Task: estimate the LC-ωPBE-D3(BJ)/SMD//B3LYP-D4 result for the bond-cleaving attack of HF, accompanied by H3PO4, on the Si–N bond of the Si3N4 cluster model Si(NHSiH3)2F-NHSiH3 in water (extra explicit H2O: 3, etchant: 1 mol/L, preassociated, mechanism: associative) (remark: this method missed its lab check; in ωB97M-V/SMD it lies below a neighboring minimum, so is no barrier from that side).
Answer: Gibbs free energy of the fourth transition state (2 H transfers) relative to the separated reactants at 25 °C -19.8 kJ mol⁻¹

Task: estimate the ωB97M-V/SMD//B3LYP-D4 result for aqueous cleavage of the Hf-O bond in Hf(OH)3-OZr(OH)3 (cluster model of doped or mixed HfO2) by H2O2 with its O-O bond intact (3 additional explicit water molecules, 1 M etchant, pathway in which the metal first binds the incoming group) (remark: this method missed its lab check; includes the metal's uptake of water; the metal may hold too few waters; forms with a further bridge, which can be much lower, were left out).
Answer: free energy of the fourth transition state (Hf–O bond breaking with hydrogen transfer) with respect to the isolated reactants at 25 °C -56.1 kJ mol⁻¹ and Gibbs energy ΔG of the post-reactive complex relative to the reactants at infinite separation (25 °C) -76.8 kJ mol⁻¹

Q: What does r2SCAN-D4/SMD//B3LYP-D4 give for the H3PO4-assisted SiF3-NHSiF3 + H2O reaction (aqueous Si–N cleavage, silicon nitride cluster model) (1 M etchant, 3 more waters treated explicitly, associative channel) (remark: this method missed its lab check; in ωB97M-V/SMD it lies below a neighboring minimum, so is no barrier from that side)?
A: The TS4 Gibbs energy ΔG referenced to the separate reactants at 25 °C (transfer of hydrogen) is -24.7 kJ mol⁻¹.

Task: estimate the LC-ωPBE-D3(BJ)/SMD//B3LYP-D4 result for the aqueous cleavage of the Hf-O bond of Hf(OH)3-OHf(OH)3 (a cluster model of HfO2) by H3PO4 (1 further explicit water, etchant at 1 mol/L, a path on which the metal first binds the new group) (remark: this method missed its lab check; includes the metal's uptake of water; the metal may hold too few waters; forms with a further bridge, which can be much lower, were left out).
Answer: ΔG_TS4 relative to the sum of the isolated reactants (Hf-O scission, T = 25 °C) -73.4 kJ mol⁻¹ and Gibbs energy ΔG of the post-reactive complex relative to the reactants at infinite separation (25 °C) -80.3 kJ mol⁻¹

Q: What does ωB97M-V/C-PCM//B3LYP-D4 give for the reaction in which HF, acting with the H3O⁺ cation, splits the Ge–O bond of GeF3–OSi(OH)3 (a cluster model of germanium silicate) in water (extra explicit H2O: 3, etchant: 1 mol/L, preassociated, mechanism: associative) (remark: this method missed its lab check; in ωB97M-V/SMD it lies below a neighboring minimum, so is no barrier from that side)?
A: The TS4 Gibbs energy ΔG referenced to the separate reactants at 25 °C (transfer of hydrogen) is -0.8 kJ mol⁻¹.

Task: estimate the r2SCAN-D4/SMD//B3LYP-D4 result for the aqueous reaction SiF3-NHSiH3 + F⁻ (Si–N cleavage, SiN_x cluster model) (1 M etchant, 6 more waters treated explicitly, associative channel) (remark: this method missed its lab check; in ωB97M-V/SMD it lies below a neighboring minimum, so is no barrier from that side).
Answer: Gibbs free energy of the fourth transition state (2 H transfers) relative to the separated reactants at 25 °C -30.6 kJ mol⁻¹

Q: What does LC-ωPBE-D3(BJ)/SMD//B3LYP-D4 give for the splitting of the SiH2-Si bond by NH2O⁻ at a (100)-type edge atom of a water-solvated ten-atom silicon cage with dangling bonds saturated by hydrogen (1 M etchant, 3 more waters treated explicitly, associative channel) (remark: this method missed its lab check)?
A: The TS4 Gibbs energy ΔG referenced to the separate reactants at 25 °C (transfer of hydrogen) is 70.2 kJ mol⁻¹ and the Gibbs energy ΔG of the post-reactive complex relative to the reactants at infinite separation (25 °C) is -30.1 kJ mol⁻¹.

Task: estimate the PBE0-D3(BJ)/SMD//B3LYP-D4 result for the aqueous-phase reaction of HF2⁻ and NH4⁺ with the silicon cluster model SiHF2-SiH3 that breaks the Si–Si bond (extra explicit H2O: 3, etchant: 1 mol/L, preassociated, mechanism: associative) (remark: this method missed its lab check; in ωB97M-V/SMD it lies below a neighboring minimum, so is no barrier from that side).
Answer: Gibbs free energy of the fourth transition state (2 H transfers) relative to the separated reactants at 25 °C 31.1 kJ mol⁻¹